At the r2SCAN level, Cd$_{4}$Be$_{3}$Si$_{3}$O$_{12}$Se [P$\bar{4}$3n, #218] shows a highest polar LO phonon frequency of 1011 cm-1. According to PBEsol+U, TiV$_{2}$O$_{4}$ (titanium vanadium oxide) [Fd$\bar{3}$m, #227] has a highest polar LO phonon frequency of 728 cm-1. According to r2SCAN and r2SCAN+rVV10, PbTm2Se4 [Pnma] has a highest polar LO phonon frequency of 224 cm-1. According to r2SCAN+U and HSE06, NiSnTeO6 [P-31c] has a highest polar LO phonon frequency of 770 cm-1. At the r2SCAN+rVV10 and PBEsol+U level, MnSbS2Cl [Pnma] shows a highest polar LO phonon frequency of 341 cm-1. At the r2SCAN and r2SCAN+rVV10 level, Y$_{2}$AgAuSe$_{4}$ (yttrium silver gold selenide) [P$\bar{6}$m2, #187] (remark: has imaginary modes) shows a highest polar LO phonon frequency of 277 cm-1. According to r2SCAN+U and HSE06, ScIn$_{2}$CrO$_{6}$ (scandium indium chromium oxide) [R3, #146] has a highest polar LO phonon frequency of 689 cm-1. According to r2SCAN and PBEsol+U, Y$_{6}$MnSi$_{2}$S$_{14}$ [P3, #143] has a highest polar LO phonon frequency of 576 cm-1. At the r2SCAN and r2SCAN+rVV10 level, MgHg$_{3}$Te$_{4}$ (magnesium mercury telluride) [I$\bar{4}$2m, #121] shows a highest polar LO phonon frequency of 259 cm-1. According to r2SCAN, Ruddlesden–Popper K$_{2}$SrTa$_{2}$O$_{7}$ has a highest polar LO phonon frequency of 821 cm-1. According to r2SCAN, half-Heusler ScRhTe has a highest polar LO phonon frequency of 249 cm-1. At the r2SCAN level, CaIn$_{2}$SnO$_{6}$ (calcium indium tin oxide) [R3, #146] shows a highest polar LO phonon frequency of 633 cm-1. According to r2SCAN, Ag5AuF8 [I-4] has a highest polar LO phonon frequency of 544 cm-1. At the r2SCAN level, kesterite AZTS shows a highest polar LO phonon frequency of 362 cm-1. According to r2SCAN and HSE06, CuCr$_{4}$VSe$_{8}$ (copper chromium vanadium selenide) [F$\bar{4}$3m, #216] has a highest polar LO phonon frequency of 301 cm-1. According to r2SCAN, Cu$_{2}$ZrTeSe$_{2}$ [C2/m, #12] has a highest polar LO phonon frequency of 279 cm-1.